DFT results

Task: estimate the r2SCAN on HSE06 geometries result for O$_{\mathrm{N}}$-Mg$_{\mathrm{Al}}$ in aluminum nitride (AlN) (charge +1, spin 1/2, about Cs symmetry, nucleus: Al with 4 N at 1.87 to 1.91 Å, 1.91 Å from the atom with the most spin, mean of 2 alike).
Answer: quadrupole coupling eQVzz/h of ²⁷Al 4.84 MHz and net spin on the atom (in its Voronoi cell) -0.004 electrons